Calculations on YZnPO (P4/nmm) (bands: hse06, direction: fastest, kelvin: 600, field: 100, length: 50) with ensemble Monte Carlo (on r2SCAN's valleys corrected by HSE06) yield a maximum of the electron velocity–field curve at 600 K of 0.71 10⁷ cm/s, an E-field to attain 90% of max. electron velocity (600 K) of 240 kV/cm, a 600 K electron velocity roll-off from the peak field E_p to 2E_p of 9 %, an electron drift velocity at 100 kV/cm and 600 K of 0.37 10⁷ cm/s, an electron ⟨E⟩ at 100 kV/cm, 600 K of 0.133 eV and a mean electron velocity over the first 50 nm of travel (E = 100 kV/cm, T = 600 K) of 0.36 10⁷ cm/s.